| formula | space group | system | functional | remark | result |
|---|---|---|---|---|---|
| Mg2Zn3O5 | Imm2 | -2% uniaxial strain along [100] | DFT (PBEsol) | - | lattice parameter along the a axis 3.168 angstrom; unit-cell edge length b 16.03 angstrom; unit-cell parameter c 4.639 angstrom; D_calc 4.577 g/cm³; mean nearest-neighbour distance 1.966 angstrom; shortest O–neighbor distance in the first coordination shell 1.959 angstrom |
| MnFePtNi | Pmm2 | +2% biaxial strain in the (010) plane | DFT (PBE) | doubtful | lattice parameter along the a axis 2.780 angstrom; unit-cell edge length b 3.501 angstrom; unit-cell parameter c 5.504 angstrom; D_calc 11.30 g/cm³; mean nearest-neighbour distance 2.602 angstrom; shortest Ni–neighbor distance in the first coordination shell 2.573 angstrom |
| SbGaSeTe2 | R3m | - | PBE+D3(BJ) | - | lattice parameter along the a axis 4.050 angstrom; unit-cell parameter c 28.54 angstrom; D_calc 6.457 g/cm³; mean nearest-neighbour distance 2.845 angstrom |
| Hf2ZrCN2 | I4/mmm | - | DFT (PBE) | - | lattice parameter along the a axis 3.245 angstrom; unit-cell parameter c 13.86 angstrom; D_calc 11.11 g/cm³; mean nearest-neighbour distance 2.281 angstrom; shortest C–neighbor distance in the first coordination shell 2.266 angstrom; distance from C to its farthest first-shell neighbor 2.294 angstrom |